Within DFT (PBEsol), Zr-site Sn (SnZr) in a sheet of PtZrSSe3 (substitution level 1/6) (remark: doubtful) is found to have an electron affinity χ of 4.8 eV.

Within DFT (PBEsol), the (100) surface of BeCdSe2 in Pmn21 (7.8 Å film) is found to have an electron affinity χ of 3.8 eV.

Within TM, a (010) slab of KAs2 in C2/m, no. 12 (10.9 Å thick layer) is found to have an electron affinity χ of 3.0 eV.

Within r2SCAN+D3(BJ)-ATM, a (100) slab of ZnHg3Te4 in I-42m, no. 121 (9.6 Å thick layer) is found to have an electron affinity χ of 4.1 eV.

A (11-20) film of YTlGeBr6 (about 14 Å thick (on the ordered crystal's own axes), with I for the outermost Br) was studied in DFT-LDA, where its electron affinity χ equals 3.6 eV.

Within HISS+SOC, the (010) surface of Li3TaO4 in C2/m (6.1 Å film) is found to have an electron affinity χ of 1.7 eV.

A two-dimensional crystal of At2Br was studied in DFT (PBEsol), where its electron affinity χ equals 4.7 eV.

A (110) slab of Zn2Pd3O8 in C2/m, no. 12 (10.0 Å thick layer) was studied in rMS-RPBEl, where its electron affinity χ equals 5.7 eV.

A (11-20) slab of SnPb2SSe2 in P-3m1, no. 164 (8.5 Å thick layer) was studied in DFT (PBEsol), where its electron affinity χ equals 3.6 eV.

A (001)-oriented film of ScSe2 (around 10 Å in thickness) was studied in DFT (PBEsol), where its electron affinity χ equals 4.3 eV.

A two-dimensional crystal of Sn3S4Se2 in C2/m, no. 12 (2-layer stack) was studied in rev-vdW-DF2, where its electron affinity χ equals 5.5 eV.

Within r2SCAN+rVV10, a (100) slab of AgCsBr2 in P4/nmm, no. 129 (10.4 Å thick layer) is found to have an electron affinity χ of 2.9 eV.

A (100) slab of CaCs2Cl2I2 in I4/mmm, no. 139 (8.1 Å thick layer) was studied in r2SCAN+D4, where its electron affinity χ equals 1.1 eV.

A (11-20) slab of Zn3MgSSe3 in P3m1, no. 156 (6.0 Å thick layer) was studied in HSE06 hybrid DFT, where its electron affinity χ equals 3.2 eV.

Within r2SCAN meta-GGA, a (001) slab of wolframite-type iron vanadate (9.5 Å thick layer) (remark: not the ground state) is found to have an electron affinity χ of 5.8 eV.

A (101) slab of PbCaBa in P4/nmm, no. 129 (4.4 Å thick layer) was studied in HISS, where its electron affinity χ equals 2.1 eV.

The (11-20) surface of KNaCu2Te2 in P-3m1 (4.4 Å film) was studied in DFT-LDA, where its electron affinity χ equals 2.3 eV.

A two-dimensional crystal of Ca2SCl2 in R-3m, no. 166 (2-layer stack) was studied in DFT-LDA, where its electron affinity χ equals 3.8 eV.

A (010) slab of Hg5BeTe6 in Cm, no. 8 (6.7 Å thick layer) was studied in SCAN, where its electron affinity χ equals 4.1 eV.

A neutral S-on-Mo antisite in a sheet of WMoS4 (24-atom cell) was studied in HSEsol, where its electron affinity χ equals 4.9 eV.

Within DFT-LDA, a (010) slab of HgCd3S3Se in Cm, no. 8 (6.3 Å thick layer) is found to have an electron affinity χ of 4.2 eV.

A (001) slab of AlGa2InS6 in C2/c, no. 15 (9.3 Å thick layer) was studied in SCAN+rVV10, where its electron affinity χ equals 4.8 eV.

The (11-20) surface of KHS in R3m (4.9 Å film) was studied in r2SCAN+rVV10, where its electron affinity χ equals 1.5 eV.

A (11-20) slab of HfCuNS in R-3m, no. 166 (3.6 Å thick layer) was studied in r2SCAN meta-GGA, where its electron affinity χ equals 4.2 eV.